[r2SCAN] Ti₂VAu (P4₂/mmc, tetragonal), neutral vanadium vacancy, 32-atom cell (remark: doubtful): mean outward relaxation of the nearest neighbours around the defect = -0.005 Å, largest atomic shift in the host crystal = 0.090 Å
[PBEsol] CsCl-type cobalt monosilicide (Pm3̄m, cubic), Mn atom occupying a Co lattice site, 1 in 16: substitution energy = -0.2 eV
[r2SCAN] Ti₄AlSiC₂ (P6̄m2, hexagonal): lattice parameter a = 3.051 Å, lattice parameter c = 13.25 Å, theoretical density = 4.205 g/cm^3, mean nearest-neighbor separation = 2.275 Å, minimum nearest-neighbour distance = 2.099 Å
[HSE12s] TaO2I (Cmcm), sheet, 1 layer: ionisation energy = 6.2 eV
[HSE06] Ta₂NbMo₃ (P4/mmm, tetragonal), neutral Ta vacancy, 24-atom cell: DOS within ~0.4 eV of E_F = 0.666 states/eV per atom
[HSE06] Cs₂Cu₂SSe(010) surface (Amm2, orthorhombic), 8.0 Å film: electron affinity χ = 2.2 eV
[PBEsol] VRuCoSi₃ (R3m, rhombohedral), neutral interstitial H, 24-atom cell, from the pure elements: formation energy = 0.1 eV
[mBEEF] SrCa₂Te₃ (P3̄m1, trigonal), P atom occupying a Te lattice site (next to 6 Ca), 16.7% P (remark: doubtful: differences from other cells or methods may come from unequal k-meshes, smearings or other settings): largest on-site spin moment = 0.327 μ_B
[r2SCAN+rVV10] BaHOBr(010) surface (Pnma, orthorhombic), 4.3 Å film: calculated direct gap E_g,dir = 4.804 eV
[r2SCAN+SOC] Ta₄VGe₃(101) surface (I4/mcm, tetragonal), 11.1 Å film: DOS within ~0.2 eV of E_F = 0.479 states/eV per atom
[HSE06] CdHgSSe (Pmn21), (100) surface, 4.2 Å film: calculated E_gap = 2.7 eV
[PET-OMat-S (machine-learned potential)] La₂Cu₂AsP (C2/m, monoclinic): isotropic aggregate V_S = 3.002 km/s, θ_D from the mean sound velocity = 359.5 K
[r2SCAN-L] Y₃PtAl₃Ge₂ (P6̄2m, hexagonal): DOS within ~0.2 eV of E_F = 0.433 states/eV per atom
[r2SCAN+D3(BJ)] Zr₄O₄Te₃S (Cm, monoclinic): DOS within ~0.4 eV of E_F = 0.194 states/eV per atom, E_mix (ref. ZrOTe and ZrOS, both P63mc) = 25.52 meV/atom
[r2SCAN] AgCuAu₂Sn₂ (C2/m, monoclinic), Cd atom occupying an Ag lattice site, 1 in 6: substitution energy = 0.0 eV
[PBEsol] Ba3FeTa2O9 (P-3m1), neutral Fe-on-Ta antisite, 30-atom cell: DOS within ~0.4 eV of E_F = 0.209 states/eV per atom, spin polarization P close to the Fermi level = -59.91 %, net spin magnetisation per cell = 12.37 μ_B, largest on-site spin moment = 3.817 μ_B
[SevenNet-l3i5 (machine-learned potential)] MnCrPt₆ (P4/mmm, tetragonal): V/N = 15 A^3/atom
[HSE06] Cs₂SnCl₂I₂(100) surface (I4/mmm, tetragonal), 13.8 Å film: ionisation energy = 5.1 eV
[PBEsol] In₃NAsSb(010) surface (Cm, monoclinic), 6.1 Å film: electron affinity χ = 4.3 eV
[PBEsol] Zr₂NiCu(001) surface (P2₁/m, monoclinic), 5.9 Å film: DOS within ~0.2 eV of E_F = 1.139 states/eV per atom
[r2SCAN+D3(BJ)] Zr₃Ti₄As₄ (Immm, orthorhombic), neutral Ti antisite on the As site (9-fold site), 33-atom cell, from the pure elements: formation energy = 3.7 eV
[r2SCAN] Zr3Rh2AuAl3 (P-62m), (10-10) surface, 12.5 Å film: DOS within ~0.2 eV of E_F = 0.575 states/eV per atom
[PBEsol] L12 FePd3 (Pm-3m), Ni substituting for Fe, 12.5% Ni: DOS within ~0.4 eV of E_F = 1.062 states/eV per atom, spin polarization P close to the Fermi level = -42.80 %, largest on-site spin moment = 3.310 μ_B
[HSE06] RuRh₂(112̄0) surface (P3̄m1, trigonal), 6.7 Å film: vacuum work function = 4.4 eV
[MACE-MPA-0 (machine-learned potential)] LuH2Br, neutral H vacancy (10-fold site) in a sheet, 32-atom cell, from the pure elements: formation energy = 1.2 eV
[PBEsol] Li₂Tl (Cmcm, orthorhombic), In atom occupying a Tl lattice site, 1 in 12: substitution energy = -0.1 eV
[PBEsol] ZrTiZn₄ (F4̄3m, cubic), neutral Zr vacancy, 24-atom cell, from the pure elements: formation energy = 2.8 eV
[MS-PBEl] CaMgLa₄Se₅S (Pm, monoclinic): ΔE_f = -1.9 eV atom⁻¹
[PBEsol] Co₄Al (C2/m, monoclinic): lattice parameter a = 4.393 Å, b lattice parameter = 2.537 Å, lattice parameter c = 9.950 Å, theoretical density = 7.956 g/cm^3, mean nearest-neighbor separation = 2.430 Å, average distance from Co to its 12 nearest neighbors = 2.490 Å
[PBEsol] MnV5B8 (C2): ΔE_f = -0.8 eV atom⁻¹
[MS1] zircon-type holmium chromate(V): net magnetic moment μ = 0.8 Bohr magnetons per atom
[r2SCAN] MnRhCoZn(110) surface (F4̄3m, cubic), 8.2 Å film: DOS within ~0.2 eV of E_F = 0.597 states/eV per atom, spin polarization P close to the Fermi level = -30.62 %, largest on-site spin moment = 4.106 μ_B